mBJ gives In2Si2O7 (P21/m) (on the lattice of Y2Si2O7) a mean electron mass of 0.44 electron masses.
r2SCAN+rVV10 gives Sb$_6$SeTe$_8$ (#156) (remark: doubtful: the gap is so narrow that the bands may be inverted) a mean electron mass of 0.11 electron masses.
GGA-PBEsol predicts that thortveitite-type scandium pyrogermanate has a mean electron mass of 0.59 electron masses.
r²SCAN gives K$_3$SeO$_4$F (#140) (sheared by +1.5% between the [100] and [001] axes) a mean electron mass of 0.67 electron masses.